Relaxed structures from a DFT study of these cases:
- N on O's site with added H near the interface of amorphous Al2O3 on amorphous InGaZnO4
- N on O's site near the interface of amorphous Al2O3 on amorphous InGaZnO4

They can include metastable forms and reference structures, such as a clean host or a free molecule. Learned potentials proposed many of the starting structures, and made any amorphous part.

A periodic cell (Al52Ga20In20NO157Zn20, charge +5), relaxed in r2SCAN:
270
Lattice="11 0 0 0 11 0 0 0 25.6374" pbc="T T T"
Ga 8.256 3.728 0.335
O 7.526 9.486 0.289
O 0.232 9.923 0.257
O 5.507 7.143 0.364
In 2.541 3.941 0.542
Zn 6.933 0.269 0.743
Zn 3.557 0.522 0.678
Ga 5.653 5.321 1.035
O 8.887 5.338 1.044
In 3.497 7.505 1.117
In 9.377 9.099 1.077
O 5.939 3.28 1.187
In 10.89 6.145 1.166
O 1.341 7.728 1.152
O 3.811 5.365 1.401
O 9.093 2.657 1.615
O 3.294 9.834 1.646
O 3.145 2.192 1.667
Zn 10.986 2.901 1.674
O 0.43 0.977 1.761
Zn 1.418 9.668 1.852
O 0.898 4.504 2.196
O 5.77 0.321 2.396
O 8.725 10.654 2.44
O 9.61 7.547 2.542
Ga 5.72 2.16 2.571
O 6.356 5.676 2.807
Zn 8.387 5.851 2.894
Ga 10.307 0.343 3.051
O 4.291 7.739 3.096
Ga 2.824 2.04 3.454
Zn 8.796 2.928 3.49
O 0.33 9.762 3.495
In 4.222 9.93 3.528
O 7.097 2.155 3.824
O 1.006 6.753 3.759
O 4.555 2.767 3.904
Zn 4.927 4.784 3.876
Ga 1.321 4.916 3.977
Ga 10.681 8.017 3.988
In 7.306 10.973 4.118
O 9.311 4.611 4.21
O 2.914 0.437 4.316
O 1.627 3.056 4.348
Zn 2.828 7.18 4.253
In 6.002 7.396 4.325
O 10.069 1.517 4.449
O 3.185 5.262 4.606
O 5.946 9.466 4.568
O 7.909 7.005 4.985
Zn 1.53 10.221 5.007
O 2.907 8.876 5.142
O 8.703 10.081 5.43
Ga 5.731 2.523 5.455
O 6.129 4.346 5.483
Zn 0.111 2.97 5.592
O 10.667 8.22 5.807
O 0.829 4.905 5.921
In 8.219 5.089 5.877
O 6.627 1.029 5.981
O 5.095 6.878 6.201
In 9.732 0.562 6.38
In 2.792 4.101 6.382
O 4.18 2.443 6.639
In 8.636 8.303 6.586
Zn 0.273 6.554 6.676
O 0.771 10.792 6.719
In 3.824 8.305 6.926
Zn 2.783 0.937 6.966
O 9.754 2.623 7
O 1.542 2.52 7.122
Zn 5.626 5.366 7.318
O 9.378 6.352 7.293
O 4.155 10.422 7.332
O 1.724 7.659 7.605
In 6.292 10.868 7.619
O 7.385 4.502 7.747
Ga 0.741 9.25 7.759
O 7.032 8.909 7.854
O 8.387 0.48 8.062
O 3.974 4.59 8.168
In 8.028 2.596 8.344
Ga 4.328 2.667 8.592
O 10.051 9.063 8.555
O 6.037 1.899 8.695
In 0.246 3.025 8.656
Zn 8.584 5.59 8.895
O 4.175 8.296 9.027
O 3.225 1.145 9.111
Ga 3.798 10.202 9.221
O 1.866 9.753 9.272
O 9.451 3.892 9.462
O 5.918 6.027 9.547
Zn 2.176 7.679 9.6
In 6.274 8.143 9.622
O 10.83 1.298 9.796
In 9.314 10.905 9.814
Zn 1.522 0.502 10.02
O 1.601 3.824 10.04
O 5.571 10.412 9.997
Ga 4.341 5.214 10.092
Ga 9.914 7.908 10.085
O 8.271 7.056 10.153
O 0.405 6.923 10.34
O 4.345 3.358 10.423
Zn 6.145 1.414 10.582
O 8.102 1.517 10.594
O 3.038 6.406 10.827
Ga 2.724 2.867 11.237
O 9.75 9.417 11.188
In 9.273 3.013 11.36
Zn 6.998 5.823 11.361
In 1.103 5.304 11.498
O 3.432 9.235 11.567
O 2.182 1.164 11.736
O 6.085 8.106 11.895
Ga 4.3 7.372 12.001
Zn 4.963 10.42 11.968
O 5.135 5.667 12.051
O 8.084 4.51 12.243
O 5.242 1.38 12.257
O 10.936 3.526 12.319
O 2.563 4.006 12.688
Ga 10.027 9.352 13.005
Ga 2.396 9.097 13.073
Ga 1.32 0.886 13.291
Zn 4.217 4.573 13.329
O 10.548 0.133 13.368
O 0.672 8.438 13.392
O 0.561 5.688 13.533
Ga 6.8 8.527 13.61
Ga 6.089 1.945 13.735
O 3.588 7.811 13.681
O 5.915 10.176 13.681
O 7.943 2.115 13.836
O 8.597 8.553 13.768
Al 7.971 4.028 13.925
Al 0.318 3.988 14.022
O 6.001 3.813 14.054
O 2.313 10.572 14.166
O 0.929 2.265 14.394
Al 0.782 7.054 14.567
In 9.761 1.494 14.738
O 9.618 3.747 14.785
O 7.609 5.538 14.955
O 4.289 5.658 15.211
O 5.93 7.785 15.228
Al 5.293 10.606 15.228
O 5.276 1.353 15.358
Al 5.914 5.073 15.39
Al 3.976 7.468 15.434
O 2.184 6.817 15.583
O 10.436 7.236 15.664
O 3.173 3.391 15.821
O 0.831 4.264 15.91
Al 8.878 6.425 15.928
O 4.06 9.566 15.872
O 7.1 10.234 15.884
Al 2.335 10.319 15.997
Al 2.567 5.085 16.076
O 9.199 10.488 16.095
Al 1.54 2.503 16.164
O 2.389 0.983 16.439
N 8.015 10.894 16.37
Al 4.598 2.623 16.509
O 0.77 9.52 16.473
O 10.691 1.932 16.582
O 8.427 8.005 16.649
Al 10.105 8.764 16.622
Al 9.949 3.613 16.695
O 5.847 3.909 16.73
Al 6.7 7.863 16.852
O 8.173 2.756 17.084
O 9.041 5.113 17.085
O 4.007 7.513 17.356
Al 7.386 4.327 17.541
O 6.716 6.23 17.547
Al 7.878 1.284 17.942
O 2.56 5.193 17.858
Al 4.343 9.142 17.947
O 2.865 10.114 17.891
O 6.152 9.065 17.986
O 4.263 1.96 18.071
O 1.606 2.602 18.114
Al 2.666 1.044 18.319
Al 1.206 9.521 18.32
O 10.353 3.492 18.509
Al 2.867 6.785 18.514
O 10.278 9.023 18.504
O 6.426 0.619 18.562
Al 10.92 1.787 18.652
Al 1.268 4.282 18.75
O 1.452 7.822 18.662
O 0.884 0.216 18.83
O 9.33 0.798 18.761
O 0.168 5.671 18.955
Al 7.32 6.336 19.247
O 7.676 4.544 19.281
Al 9.548 4.932 19.326
O 8.98 6.774 19.373
Al 10.751 7.333 19.355
Al 5.082 1.5 19.599
Al 9.478 10.248 19.611
O 4.526 9.303 19.741
Al 6.259 9.985 19.741
O 3.348 0.796 20.03
O 3.552 6.641 20.142
O 7.949 9.872 20.259
O 1.929 4.208 20.431
O 6.017 6.236 20.378
O 0.432 1.931 20.462
O 5.968 2.814 20.505
Al 0.895 0.21 20.747
O 1.851 9.664 20.69
O 5.754 0.366 20.866
Al 6.022 4.529 20.987
O 9.802 4.662 21.042
Al 3.587 10.208 21.021
O 0.05 7.433 21.073
O 10.325 10.428 21.09
Al 2.93 5.426 21.24
Al 4.942 7.523 21.162
Al 1.269 2.979 21.549
O 6.231 8.713 21.454
Al 6.655 1.644 21.842
O 4.343 4.491 21.797
Al 1.574 8.16 21.819
Al 0.04 5.76 21.945
O 3.502 8.476 22.017
Al 7.614 9.59 22.047
O 1.81 6.318 22.249
O 8.268 2.37 22.272
O 7.145 4.845 22.36
O 1 0.392 22.523
Al 8.835 4.215 22.482
O 2.634 2.398 22.558
O 0.495 4.018 22.71
O 3.877 10.942 22.732
Al 10.555 10.235 22.902
O 7.075 0.09 22.975
Al 4.096 3.23 23
O 5.052 6.736 23.003
O 9.046 9.064 22.964
O 9.715 5.928 23.147
O 5.572 2.262 23.153
Al 2.454 0.787 23.325
O 0.724 8.864 23.297
Al 4.088 8.102 23.649
Al 6.468 5.863 23.664
Al 5.39 10.955 23.711
Al 9.216 7.468 23.792
Al 8.708 1.721 23.887
O 10.008 0.542 24.19
O 9.321 3.533 24.234
O 7.499 7.221 24.178
O 5.34 9.237 24.241
Al 0.098 3.932 24.392
O 4.047 3.458 24.735
O 2.791 8.045 24.783
O 2.137 0.487 24.983
O 6.538 4.663 25.012
Al 0.997 8.401 25.039
Al 5.72 2.674 25.057
O 7.499 1.993 25.183
O 0.979 5.17 25.248
O 10.216 7.678 25.245
Al 6.512 8.306 25.185
O 5.22 0.835 25.274
O 0.621 2.578 25.381
Al 0.443 0.747 25.53

A periodic cell (Al52Ga20In20NO157Zn20, charge +5), relaxed in r2SCAN:
270
Lattice="11 0 0 0 11 0 0 0 25.6374" pbc="T T T"
O 7.606 9.545 0.244
O 0.337 9.966 0.25
Ga 8.278 3.874 0.434
O 5.569 7.192 0.386
In 2.606 3.989 0.569
Zn 3.671 0.557 0.706
Zn 7.079 0.347 0.769
Ga 5.705 5.379 1.086
In 3.548 7.541 1.137
In 9.45 9.157 1.092
O 6.025 3.323 1.202
O 8.922 5.457 1.156
O 1.399 7.77 1.175
In 10.949 6.199 1.258
O 3.866 5.414 1.412
O 9.141 2.733 1.619
O 3.374 9.84 1.607
O 3.216 2.235 1.657
Zn 0.034 2.937 1.693
O 0.494 1.024 1.771
Zn 1.498 9.703 1.879
O 0.963 4.524 2.207
O 5.824 0.365 2.332
O 8.789 10.732 2.402
Ga 5.792 2.193 2.592
O 9.664 7.639 2.579
O 6.385 5.685 2.853
Zn 8.436 5.948 3.023
Ga 10.376 0.376 3.074
O 4.318 7.743 3.111
Ga 2.868 2.07 3.444
Zn 8.849 2.954 3.516
O 0.398 9.805 3.506
In 4.282 9.929 3.511
O 1.024 6.761 3.744
O 7.168 2.151 3.831
O 4.601 2.771 3.91
Zn 4.969 4.788 3.948
Ga 1.353 4.918 4.006
Ga 10.745 8.071 4.024
In 7.364 10.994 4.126
O 2.949 0.422 4.193
O 9.364 4.621 4.258
Zn 2.851 7.181 4.264
O 1.652 3.049 4.354
In 6.022 7.393 4.362
O 10.11 1.539 4.467
O 6.025 9.459 4.492
O 3.207 5.263 4.629
O 7.944 6.967 4.98
Zn 1.615 10.277 5.03
O 2.944 8.884 5.135
O 8.775 10.091 5.408
Ga 5.702 2.501 5.508
O 6.151 4.311 5.527
Zn 0.132 2.984 5.63
O 10.694 8.223 5.838
O 6.555 0.965 5.946
O 0.849 4.914 5.92
In 8.245 5.045 5.93
O 5.096 6.864 6.211
In 9.754 0.586 6.414
In 2.797 4.105 6.425
In 8.657 8.308 6.595
O 4.147 2.423 6.656
Zn 0.268 6.539 6.707
O 0.8 10.801 6.718
In 3.815 8.29 6.944
O 9.721 2.66 7.011
Zn 2.731 0.935 7.091
O 1.513 2.547 7.164
O 9.385 6.34 7.317
Zn 5.644 5.384 7.382
O 4.12 10.396 7.351
O 1.722 7.644 7.594
In 6.264 10.845 7.633
Ga 0.729 9.239 7.746
O 7.391 4.495 7.791
O 7.006 8.867 7.792
O 8.363 0.464 8.04
O 3.981 4.575 8.183
In 8.023 2.584 8.41
O 10.035 9.039 8.534
Ga 4.334 2.66 8.619
O 6.026 1.878 8.689
In 0.212 3.052 8.714
Zn 8.592 5.587 8.933
O 4.156 8.262 9.041
O 3.244 1.122 9.126
O 1.851 9.727 9.262
Ga 3.793 10.159 9.261
O 9.418 3.889 9.541
O 5.898 6.029 9.526
O 10.841 1.221 9.639
Zn 2.127 7.654 9.584
In 6.263 8.148 9.605
In 9.294 10.904 9.807
O 5.616 10.348 9.92
Zn 1.529 0.485 10.005
O 1.585 3.865 10.052
Ga 4.335 5.209 10.126
Ga 9.888 7.915 10.102
O 8.227 7.083 10.157
O 4.353 3.347 10.44
O 0.364 6.909 10.353
O 8.075 1.528 10.542
Zn 6.115 1.302 10.57
O 2.995 6.389 10.781
O 9.736 9.43 11.173
Ga 2.718 2.921 11.253
Zn 6.96 5.839 11.344
In 9.113 3.035 11.467
In 1.095 5.314 11.541
O 3.37 9.269 11.581
O 2.079 1.257 11.685
O 5.933 8.249 11.947
O 5.108 5.709 12.031
Ga 4.194 7.37 11.971
Zn 5.065 10.216 12.076
O 5.237 1.141 12.229
O 10.867 3.468 12.321
O 7.997 4.574 12.287
O 2.587 4.084 12.675
Ga 2.259 9.105 13.05
Ga 9.913 9.407 13.017
Ga 1.044 1.023 13.13
O 10.293 0.276 13.198
Zn 4.264 4.589 13.417
O 0.514 8.437 13.462
O 0.464 5.659 13.56
O 3.303 7.637 13.569
O 8.539 8.409 13.641
Ga 5.987 1.8 13.733
O 7.845 2.159 13.687
Ga 6.747 8.446 13.697
Al 7.659 4.043 13.938
O 5.843 3.641 14.01
Al 0.142 3.986 14.016
O 6.003 10.12 13.964
O 1.929 10.652 13.989
O 0.801 2.307 14.406
Al 0.628 7.027 14.61
In 9.56 1.572 14.71
O 9.482 3.761 14.837
O 7.459 5.545 14.934
O 5.805 7.616 15.238
O 4.154 5.692 15.288
O 5.141 1.246 15.353
Al 3.738 7.527 15.362
O 3.583 9.424 15.425
Al 5.065 10.451 15.394
O 9.435 10.092 15.596
O 2.028 6.805 15.65
O 3.077 3.364 15.831
Al 5.847 5.617 15.799
O 10.308 7.064 15.779
Al 2.075 10.323 15.752
O 0.733 4.252 16.006
Al 8.654 6.36 16.006
N 8.607 10.942 15.992
Al 1.472 2.476 16.134
Al 2.53 5.082 16.083
O 2.25 0.92 16.396
Al 4.607 2.66 16.384
O 8.284 8.032 16.544
O 0.698 9.432 16.473
O 10.558 1.924 16.617
Al 10.012 8.635 16.645
Al 10.059 3.7 16.682
O 5.731 4.013 16.694
Al 6.563 8.127 16.91
O 5.657 9.753 16.914
O 8.851 4.951 17.128
O 8.07 10.697 17.084
O 6.626 6.244 17.346
O 7.713 2.483 17.434
O 4.011 7.615 17.367
Al 7.234 4.136 17.627
O 2.577 5.202 17.877
O 2.858 10.151 17.884
O 4.317 1.899 17.977
Al 4.314 9.24 17.972
O 1.588 2.572 18.114
Al 2.659 1.003 18.23
Al 1.193 9.511 18.239
Al 7.741 1.07 18.336
O 10.297 3.479 18.529
Al 2.881 6.82 18.486
O 10.252 8.992 18.516
Al 10.874 1.781 18.671
Al 1.268 4.276 18.733
O 1.454 7.834 18.677
O 6.694 8.303 18.691
O 0.871 0.19 18.856
O 0.15 5.649 18.906
O 9.328 0.796 19.007
Al 7.211 6.623 19.091
O 6.371 0.374 19.25
O 7.458 4.61 19.345
Al 9.47 4.952 19.282
O 8.967 6.724 19.255
Al 10.743 7.307 19.314
Al 5.027 1.54 19.547
O 4.604 9.349 19.738
Al 9.554 10.187 19.705
Al 6.411 9.578 19.844
O 3.484 0.766 20.048
O 3.584 6.685 20.12
O 1.927 4.216 20.422
O 6.079 6.319 20.425
O 8.061 9.822 20.435
O 0.483 1.934 20.482
O 6.049 2.635 20.596
O 1.871 9.662 20.72
Al 0.919 0.217 20.763
Al 6.216 4.577 20.842
O 9.798 4.719 21.009
O 0.046 7.448 21.041
Al 3.562 10.13 21.014
Al 2.978 5.425 21.165
Al 4.968 7.479 21.212
O 10.402 10.407 21.179
O 6.195 8.802 21.538
Al 1.29 3.003 21.567
O 4.435 4.509 21.665
Al 1.571 8.156 21.814
Al 0.064 5.791 21.881
O 3.538 8.479 22.038
Al 6.862 1.919 22.057
Al 7.651 9.622 22.138
O 1.839 6.311 22.19
O 8.49 2.458 22.421
O 7.219 4.835 22.354
O 1.103 0.426 22.538
Al 8.957 4.333 22.535
O 3.983 0.024 22.62
O 6.864 0.194 22.649
O 2.709 2.498 22.568
O 0.448 4.026 22.714
Al 4.169 3.375 22.997
O 5.093 6.731 23.026
Al 10.639 10.292 22.971
O 9.769 6.007 23.124
O 9.059 9.183 23.106
O 5.689 2.498 23.212
Al 2.561 0.871 23.304
O 0.748 8.857 23.309
Al 6.538 5.87 23.655
Al 4.137 8.1 23.672
Al 5.393 10.959 23.706
Al 9.277 7.528 23.832
Al 8.961 1.931 24.075
O 10.141 0.632 24.249
O 7.544 7.258 24.154
O 5.403 9.258 24.228
O 9.412 3.699 24.378
Al 0.205 4.027 24.438
O 4.108 3.577 24.74
O 2.84 8.06 24.79
O 2.269 0.546 24.963
Al 5.786 2.745 25.076
O 6.637 4.723 25.051
Al 1.052 8.414 25.066
O 5.27 0.901 25.205
O 7.583 2.004 25.188
Al 6.579 8.339 25.204
O 1.057 5.27 25.281
O 10.268 7.713 25.283
O 0.727 2.642 25.39
Al 0.587 0.794 25.56

A periodic cell (Al52Ga20In20NO157Zn20, charge +4, net moment 1 μB), relaxed in r2SCAN:
270
Lattice="11 0 0 0 11 0 0 0 25.6374" pbc="T T T"
O 7.614 9.545 0.249
O 0.348 9.965 0.256
Ga 8.288 3.877 0.436
O 5.589 7.195 0.401
In 2.613 3.986 0.561
Zn 3.68 0.559 0.706
Zn 7.062 0.343 0.756
Ga 5.712 5.377 1.091
In 3.561 7.543 1.131
In 9.458 9.159 1.096
O 6.026 3.321 1.206
O 8.926 5.459 1.168
O 1.41 7.768 1.172
In 10.956 6.201 1.261
O 3.87 5.416 1.396
O 9.147 2.737 1.626
O 3.384 9.836 1.602
O 3.213 2.236 1.657
Zn 0.04 2.936 1.694
O 0.494 1.022 1.776
Zn 1.508 9.698 1.885
O 0.967 4.524 2.209
O 5.824 0.365 2.329
O 8.804 10.72 2.423
Ga 5.81 2.191 2.6
O 9.669 7.637 2.584
O 6.386 5.674 2.864
Zn 8.44 5.942 3.039
Ga 10.389 0.371 3.091
O 4.322 7.736 3.111
Ga 2.871 2.068 3.445
Zn 8.861 2.946 3.526
O 0.41 9.797 3.514
In 4.291 9.923 3.507
O 1.028 6.757 3.741
O 7.183 2.137 3.836
O 4.608 2.76 3.914
Zn 4.98 4.777 3.971
Ga 1.355 4.912 4.01
Ga 10.749 8.066 4.032
In 7.377 10.986 4.139
O 2.945 0.409 4.173
O 9.361 4.615 4.273
Zn 2.856 7.174 4.263
O 1.65 3.041 4.356
In 6.022 7.383 4.375
O 10.116 1.53 4.487
O 6.038 9.447 4.474
O 3.209 5.254 4.63
O 7.941 6.954 4.999
Zn 1.626 10.271 5.043
O 2.953 8.876 5.136
O 8.775 10.092 5.442
Ga 5.684 2.487 5.53
O 6.152 4.291 5.545
Zn 0.128 2.982 5.645
O 10.684 8.21 5.843
O 6.526 0.941 5.943
O 0.848 4.915 5.918
In 8.246 5.028 5.953
O 5.085 6.852 6.218
In 2.79 4.106 6.438
In 9.754 0.588 6.452
In 8.656 8.3 6.623
O 4.124 2.411 6.659
Zn 0.261 6.532 6.723
O 0.801 10.789 6.725
O 9.701 2.671 7.02
In 3.806 8.284 6.955
Zn 2.701 0.933 7.119
O 1.493 2.557 7.178
O 9.385 6.324 7.334
Zn 5.646 5.395 7.423
O 4.104 10.391 7.357
O 1.71 7.642 7.602
In 6.254 10.841 7.649
O 7.391 4.493 7.814
O 6.988 8.856 7.797
Ga 0.713 9.236 7.773
O 8.349 0.457 8.065
O 3.973 4.567 8.186
In 8.019 2.582 8.446
Ga 4.321 2.66 8.626
O 10.022 9.024 8.559
O 6.014 1.879 8.686
In 0.195 3.053 8.743
Zn 8.598 5.581 8.965
O 4.142 8.258 9.047
O 3.23 1.119 9.131
O 1.838 9.719 9.273
Ga 3.776 10.152 9.268
O 5.887 6.03 9.521
O 10.841 1.175 9.557
O 9.404 3.874 9.588
Zn 2.107 7.642 9.596
In 6.247 8.148 9.621
In 9.281 10.897 9.847
O 5.599 10.353 9.917
Zn 1.518 0.475 10.028
O 1.575 3.867 10.064
Ga 4.344 5.206 10.159
O 8.219 7.087 10.171
Ga 9.878 7.93 10.172
O 4.346 3.342 10.443
O 0.348 6.899 10.37
O 8.059 1.529 10.547
Zn 6.098 1.295 10.569
O 2.983 6.382 10.784
O 9.754 9.45 11.224
Ga 2.713 2.925 11.265
Zn 6.968 5.9 11.398
In 9.067 3.019 11.54
In 1.069 5.303 11.569
O 3.331 9.278 11.58
O 2.051 1.272 11.687
O 5.894 8.23 11.91
O 5.098 5.703 12.034
Ga 4.165 7.369 11.971
Zn 5.009 10.226 12.089
O 5.216 1.158 12.225
O 10.852 3.472 12.332
O 7.996 4.612 12.317
O 2.592 4.097 12.675
O 10.242 0.342 13.135
Ga 0.99 1.047 13.123
Ga 2.216 9.106 13.053
Ga 9.852 9.445 13.124
Zn 4.259 4.6 13.445
O 8.481 8.296 13.48
O 0.481 8.443 13.483
O 7.852 2.187 13.624
O 0.445 5.647 13.587
O 3.278 7.639 13.566
Ga 5.997 1.814 13.717
Ga 6.718 8.434 13.682
O 5.934 10.091 13.917
O 5.841 3.648 14.032
Al 0.115 3.969 14.043
Al 7.659 4.055 13.962
O 1.888 10.668 13.97
O 0.802 2.312 14.419
Al 0.611 7.03 14.626
In 9.498 1.504 14.782
O 9.462 3.726 14.864
O 7.465 5.543 14.967
O 5.788 7.619 15.232
O 5.153 1.249 15.333
O 4.155 5.694 15.296
Al 3.726 7.534 15.364
O 3.561 9.434 15.406
O 9.507 10.023 15.373
Al 5.055 10.453 15.38
O 2.024 6.799 15.649
Al 2.06 10.341 15.726
N 8.452 10.823 15.71
O 3.078 3.37 15.827
Al 5.848 5.629 15.822
O 10.305 7.097 15.795
O 0.724 4.25 16.021
Al 8.668 6.378 16.026
Al 1.47 2.471 16.141
Al 2.519 5.082 16.086
O 2.274 0.924 16.394
Al 4.613 2.665 16.366
O 8.275 8.042 16.522
O 0.73 9.436 16.474
O 10.591 1.917 16.644
Al 9.978 8.738 16.584
Al 10.045 3.676 16.694
O 5.742 4.011 16.709
Al 6.574 8.163 16.894
O 5.633 9.754 16.898
O 8.165 10.656 16.985
O 8.869 4.963 17.152
O 6.619 6.265 17.349
O 7.798 2.482 17.353
O 3.993 7.621 17.362
Al 7.26 4.11 17.617
O 2.57 5.207 17.879
O 2.874 10.164 17.913
O 4.341 1.903 17.959
Al 4.315 9.239 17.974
O 1.613 2.571 18.125
Al 2.685 1.008 18.23
Al 7.817 0.989 18.159
Al 1.197 9.521 18.218
O 10.333 3.495 18.539
Al 2.87 6.826 18.483
O 10.259 9.012 18.505
Al 10.885 1.778 18.662
Al 1.253 4.279 18.729
O 1.465 7.857 18.703
O 6.698 8.318 18.679
O 0.884 0.19 18.87
O 0.156 5.674 18.914
O 9.339 0.826 19.016
Al 7.209 6.636 19.073
O 6.426 0.374 19.169
O 7.461 4.598 19.333
Al 9.478 4.971 19.266
O 8.962 6.736 19.259
Al 10.737 7.337 19.297
Al 5.089 1.53 19.506
O 4.626 9.341 19.744
Al 9.568 10.214 19.686
Al 6.438 9.604 19.818
O 3.548 0.77 20.045
O 3.596 6.688 20.111
O 1.925 4.231 20.423
O 6.092 6.323 20.419
O 8.081 9.826 20.427
O 0.497 1.939 20.488
O 6.064 2.632 20.591
Al 0.918 0.224 20.769
Al 6.23 4.577 20.825
O 1.89 9.688 20.751
O 9.802 4.73 21
O 0.047 7.466 21.035
Al 3.585 10.146 21.007
Al 2.988 5.433 21.156
Al 4.98 7.5 21.183
O 10.405 10.41 21.18
O 6.212 8.813 21.531
Al 1.298 3.013 21.564
O 4.444 4.511 21.659
Al 1.577 8.168 21.804
Al 0.068 5.806 21.858
Al 6.879 1.923 22.044
O 3.555 8.481 22.031
Al 7.668 9.628 22.122
O 1.844 6.32 22.179
O 7.231 4.834 22.348
O 8.505 2.462 22.426
Al 8.972 4.335 22.525
O 3.986 0.025 22.63
O 6.878 0.198 22.645
O 1.095 0.438 22.552
O 2.713 2.501 22.569
O 0.444 4.027 22.712
Al 4.183 3.37 22.984
O 5.109 6.733 23.026
Al 10.643 10.295 22.968
O 9.782 6.011 23.119
O 9.065 9.186 23.11
O 5.705 2.498 23.208
Al 2.562 0.873 23.305
O 0.753 8.859 23.312
Al 6.549 5.868 23.646
Al 4.15 8.1 23.661
Al 5.405 10.96 23.699
Al 9.289 7.531 23.828
Al 8.967 1.935 24.078
O 7.558 7.252 24.159
O 5.414 9.258 24.229
O 10.141 0.631 24.262
O 9.418 3.704 24.387
Al 0.21 4.03 24.435
O 4.116 3.571 24.731
O 2.853 8.062 24.785
O 2.275 0.551 24.968
Al 5.796 2.75 25.071
O 6.642 4.722 25.05
Al 1.062 8.415 25.063
O 5.281 0.9 25.203
O 7.59 2.009 25.193
Al 6.591 8.336 25.202
O 1.063 5.27 25.283
O 10.274 7.713 25.286
O 0.731 2.644 25.392
Al 0.59 0.794 25.563
